First-principles data

With r2SCAN, we obtain for N on S's site in 2H-WS2 [P63/mmc] (2H polytype, at the measured lattice, charge -1) (remark: such values missed their lab check, which had only other elements) an initial-state EB(defective) − EB(pristine) for W 4f, averaged over 3 atoms 2.0 Å from the defect center of -0.47 eV, a S 2p binding energy shift relative to defect-free bulk in the initial-state approximation (single atom 2.8 Å from the defect centre) of -0.60 eV, an initial-state EB(defective) − EB(pristine) for S 2p, averaged over 6 atoms 3.1 Å from the defect center of -0.51 eV, an initial-state EB(defective) − EB(pristine) for W 4f, averaged over 3 atoms 3.8 Å from the defect center of -0.40 eV and an initial-state EB(defective) − EB(pristine) for S 2p, averaged over 2 atoms 4.0 Å from the defect center of -0.20 eV.

With r2SCAN, we obtain for Cl on Se's site next to a vacancy of Se in 2H-WSe2 [P63/mmc] (2H polytype, at the measured lattice, charge -1) (remark: such values missed their lab check, which had only other elements) an initial-state EB(defective) − EB(pristine) for W 4f, averaged over 2 atoms 1.7 Å from the defect center of -0.49 eV, a W 4f binding energy shift relative to defect-free bulk in the initial-state approximation (single atom 1.8 Å from the defect centre) of -0.70 eV, an initial-state EB(defective) − EB(pristine) for Se 3d, averaged over 2 atoms 3.5 Å from the defect center of -0.46 eV, an initial-state Se 3d core-level binding energy shift relative to the pristine crystal, averaged over 2 atoms at 3.6 Å from the defect center (lower value of 2 inequivalent site types at that distance) of -0.47 eV, an initial-state Se 3d core-level binding energy shift relative to the pristine crystal, averaged over 2 atoms at 3.6 Å from the defect center (higher value of 2 inequivalent site types at that distance) of -0.37 eV and an initial-state Se 3d core-level binding energy shift relative to the pristine crystal, averaged over 4 atoms at 3.7 Å from the defect center (lower value of 2 inequivalent site types at that distance) of -0.34 eV.